Calculated properties

With r²SCAN, we obtain for the (100) face of tetragonal ZrAu in #129 (thickness t = 12.3 Å) a work function of 3.48 eV.
Calculations on the (110) face of tetragonal MgWRh2 in #123 (thickness t = 8.1 Å) with HISS yield a work function of 4.69 eV.
Calculations on gallium at the titanium position in a sheet of HfTiSSe3 (1 out of 6) with HSE yield a work function of 6.28 eV.
Calculations on the (010) face of monoclinic Au6In3Sb2 in #14 (thickness t = 11.3 Å) with GGA-PBEsol yield a work function of 4.44 eV.
With r²SCAN, we obtain for the (100) surface of YSc2N3 in Pmmn (4.9 Å film) a work function of 2.97 eV.
With BEEF-vdW, we obtain for a (100) film of TiMo2Al2 (about 10 Å thick (on the ordered crystal's own axes), with Co for the outermost Al) a work function of 4.42 eV.
Calculations on the (0001) face of D019 WIr3 in #194 (thickness t = 4.4 Å) with BLYP yield a work function of 4.89 eV.
With r²SCAN, we obtain for the (110) face of orthorhombic Y2Cu2Ga in #65 (thickness t = 11.6 Å) a work function of 3.02 eV.
Calculations on the (001) face of monoclinic NbV6Mo2 in #12 (thickness t = 8.7 Å) with r2SCAN+D3(BJ)-ATM+SOC yield a work function of 3.71 eV.
With HSE, we obtain for the (100) face of orthorhombic WRh3 in #59 (thickness t = 10.8 Å) a work function of 5.10 eV.
With GGA-PBEsol, we obtain for a (11-20)-oriented film of PtFeO2 (thickness: approx. 8 Å, indexing: ordered cell) a work function of 4.62 eV.
Calculations on the (110) face of tetragonal TiRhCu in #107 (thickness t = 11.1 Å) with HSE yield a work function of 4.30 eV.
With GGA-PBEsol, we obtain for the (001) face of orthorhombic Pt6Cu5Sb in #71 (thickness t = 17.8 Å) a work function of 5.22 eV.
Calculations on the (100) face of tetragonal BaAuAgGe2 in #119 (thickness t = 9.1 Å) with GGA-PBEsol yield a work function of 3.79 eV.
Calculations on the (100) face of orthorhombic Cu5Ge in #65 (thickness t = 7.3 Å) with GGA-PBEsol yield a work function of 4.68 eV.
With GGA-PBEsol, we obtain for the (11-20) face of rhombohedral Au2SbTe in #166 (thickness t = 6.1 Å) a work function of 4.47 eV.